Q: What does RPBE on r2SCAN+rVV10 geometries give for a short-circuited Pt(111)/Hf<sub>0.5</sub>Zr<sub>0.5</sub>O<sub>2</sub>(111)/Pt(111) capacitor with the film in the ferroelectric Pca2_1 phase (6 cation planes thick, ordered alloy, fcc Pt strained to fit the film, abrupt single-domain model, polarization counted from cubic fluorite, polarized from bottom to top, with one O vacancy just above cation plane 5 from the bottom (by its place in the cubic fluorite), on a site that is fourfold in the bulk, one per 45 Å², neutral cell) (remark: not checked against measurements; an electrode reconstructed)?
A: The E<sub>f</sub>(vacancy) (vs. O<sub>2</sub> at 0 K, uncorrected) is 4.53 eV.

Task: estimate the BEEF-vdW on rescaled rev-vdW-DF2 geometries result for Rh in place of one Ni atom 4.4 Å below the Ni-terminated δ-Ni2Si(100) surface (axes b < a < c) (remark: the same calculation in rev-vdW-DF2 missed its lab check on pure metals; the clean slab may be magnetic).
Answer: Rh-on-Ni substitutional formation energy E<sub>form</sub> with chemical potentials from the elemental solids (Ni ferromagnetic) -0.31 eV

Task: estimate the DFT-HSE06 result for an oxygen divacancy in θ-Al<sub>2</sub>O<sub>3</sub> (C2/m, monoclinic) (charge -1, spin 1/2, on the O site with 3 Al at a mean 1.83 Å and the O site with 3 Al at a mean 1.79 Å, about C1 symmetry, nucleus: O with 4 Al at 1.79 to 2.07 Å, 2.07 Å from the atom with the most spin).
Answer: principal component of A(¹⁷O) with the smallest absolute value -31.9 MHz, intermediate-magnitude principal value of the ¹⁷O hyperfine tensor -32.3 MHz, ¹⁷O A-tensor eigenvalue of largest magnitude -45.7 MHz and core-polarization contribution to the ¹⁷O isotropic hyperfine coupling constant 2.93 MHz

Q: What does DFT-r2SCAN give for an O atom (bonded to 2 In and 2 Zn; 2.52 Å from the defect) at interstitial H (charge -1; as H on metal; nearest metals Zn at 1.8 Å, Zn at 1.8 Å, Zn at 2.5 Å, Zn at 2.7 Å and In at 3.0 Å) in non-crystalline In–Ga–Zn oxide with [In]:[Ga]:[Zn] = 1:1:2 (remark: not checked against measurements; a learned potential made the glass; usually not the lowest form at this charge; without the cell's charged background, about 0.2 eV higher per unit of positive charge; with the core hole its sign may differ)?
A: The initial-state contribution to the O 1s binding energy shift from the average over O atoms in the defect-free film is -0.17 eV and the defect-induced initial-state shift in the O 1s binding energy of the same atom is -0.17 eV.

Q: What does DFT-HSE06 give for the Ti interstitial in rutile GeO<sub>2</sub> (P4<sub>2</sub>/mnm, tetragonal) (in the lowest form on its migration path) (remark: not checked against measurements)?
A: The minimum eigenvalue of the elastic dipole tensor P(q = +2), electron chemical potential at the VBM (positive for a defect that expands the host) is 33.1 eV, the intermediate principal value of the force dipole tensor (elastic dipole, positive for dilation of the crystal) in the +2 charge state, E<sub>F</sub> at the valence band top is 46.1 eV and the largest principal value of the elastic dipole tensor in charge state +2 with the Fermi level at the VBM (positive for lattice expansion) is 47.0 eV.

Task: estimate the PBEsol ΔSCF on HSE06 geometries result for a Hf atom (bonded to 5 O at 1.90 to 2.12 Å; 2.2 Å from the defect's centre; 1.6 Å into the amorphous HfO2 from the interface) at an O vacancy (charge +2; 0.5 Å into the amorphous In3GaZn2O8 from the interface) in a stack of bilayer of a-HfO<sub>2</sub> on top of a-In<sub>3</sub>GaZn<sub>2</sub>O<sub>8</sub> (remark: atoms' shifts narrowly missed their lab check; one small model of the interface; includes a wider rearrangement of the stack; the frozen core made Hf's shifts 21% too large in test molecules).
Answer: Hf 4f chemical shift from the average binding energy in the bulk-like region of the amorphous HfO<sub>2</sub> in the absence of the defect 0.23 eV, Hf 4f ΔBE (initial-state part, ref. mean BE inside a-HfO<sub>2</sub> without the defect) 0.15 eV and ΔBE(Hf 4f), final-state component, w.r.t. avg. BE inside defect-free a-HfO<sub>2</sub> 0.08 eV

Q: What does DFT-r2SCAN give for a Zn atom occupying a Ga lattice site in luzonite Ga<sub>3</sub>AlAs<sub>4</sub> (P-43m, cubic) (an ordered alloy)?
A: The Q<sub>Bader</sub>(Zn), q = -1 is 0.58 e.

Q: What does RPBE on rescaled r2SCAN geometries give for He bound to the N vacancy in tetragonal TiAlN<sub>2</sub> (I4<sub>1</sub>/amd, tetragonal) (remark: not checked against measurements)?
A: The log10 of the vacancy concentration per host atom required to trap 50% of the He at 100 °C is -19.8, the log10 of the vacancy concentration per host atom required to trap 50% of the He at 400 °C is -11.2 and the log10 of the vacancy concentration per host atom required to trap 50% of the He at 800 °C is -7.2.

Task: estimate the RPBE//rev-vdW-DF2 result for CH<sub>3</sub>CHO* dissociation to CH<sub>3</sub>CO* + H* on the RuAl(110) surface exposing both Al and Ru.
Answer: barrier height from the adsorbed reactant to the transition state 0.01 eV and E<sub>TS</sub> relative to the gas-phase reactant -0.53 eV

Task: estimate the rev-vdW-DF2 result for atomic F on the Si-terminated C49-TiSi2(021) surface (axes a < c < b, 1.2 F atoms/nm², most stable site) (remark: the real surface would probably be partly covered by its own adatoms).
Answer: F height above the topmost atoms of the clean surface 0.72 Å, distance from the fluorine atom to its nearest silicon neighbor 1.73 Å and partial charge on F from Bader analysis -0.86 e

Q: What does DFT (LDA) give for wurtzite AlN with 16.7% Zn and 16.7% Ge on the cation sublattice (stress-free, one quasi-random Al32Zn8Ge8N48 cell, lowest unconstrained path found for polarization reversal in 48 formula units) (remark: not checked against measurements)?
A: The ΔE<sub>sw</sub> (switching barrier) is 89.0 meV per formula unit.

Task: estimate the transition-state theory on PBEsol result for a single Fe adatom at an A step (with a square microfacet) of Hf(0001) (remark: the same calculation in r2SCAN+rVV10 missed its lab check on barriers; a lower route may have been missed; functionals disagree on its spin).
Answer: hop frequency per pathway on the terrace at 25 °C 5.3e+06 s⁻¹, hop frequency per pathway on the terrace at 100 °C 9.2e+07 s⁻¹, hop frequency per pathway on the terrace at 250 °C 2.4e+09 s⁻¹ and hop frequency per pathway on the terrace at 400 °C 1.4e+10 s⁻¹

Q: What does HSE06 on r2SCAN geometries give for a Zn atom (bonded to 4 O; 1.90 Å from the defect) at an O vacancy holding one H (charge +1; as H on metal; the missing O was bonded to 1 In and 2 Zn; nearest metals Zn at 1.9 Å, In at 1.9 Å, Zn at 1.9 Å, Ga at 3.5 Å and Ga at 3.7 Å) in non-crystalline In–Ga–Zn oxide with [In]:[Ga]:[Zn] = 1:2:1 (remark: such values missed their lab check; a learned potential made the glass; includes a lasting rearrangement of the glass)?
A: The ⁶⁷Zn quadrupolar coupling constant C_Q is -27.6 MHz.

Q: What does DFT-r2SCAN give for a near-interface Ga dangling bond (three N neighbours) with an extra Cl, SiO<sub>2</sub> on GaN(1-100) (0.6 Å into the GaN from interface 1) (remark: one site in one model; the site was built around H, so may be tight; a lower structure may be missing; not checked against measurements)?
A: The passivation reaction energy relative to Cl<sub>2</sub> molecules, with the Fermi level at GaN midgap (negative if exothermic) is -0.79 eV and the HCl-based passivation reaction energy with 1/2 H<sub>2</sub> by-product (negative if exothermic), Fermi energy at mid-gap of GaN is 0.18 eV.

Q: What does LAK ΔSCF on r2SCAN geometries give for an O atom (neighbours Ga at 1.80 Å (which has 4 O), Zn at 1.89 Å (4 O), Zn at 1.98 Å (4 O)) in a-Ga-Zn-O (cation ratio Ga:Zn = 1:5) (defect-free, quenched sample 3) (remark: not checked against measurements; a learned potential made the glass)?
A: The O 1s binding energy relative to the average for oxygen in the defect-free film is -0.35 eV.

Task: estimate the harmonic transition-state theory on optB88-vdW//rev-vdW-DF2 result for the dissociation of adsorbed SiH<sub>4</sub> into adsorbed SiH<sub>3</sub> and H on Ni/Si-terminated NiSi(111) with 6.9 preadsorbed Cl atoms per nm² (1.16 nm² cell) (remark: the same calculation in rev-vdW-DF2 missed its lab check on clean surfaces' barriers; any barrier to entering the layer is left out).
Answer: log10 of the reactive sticking probability at 300 °C, assuming no blocking by the layer -4.6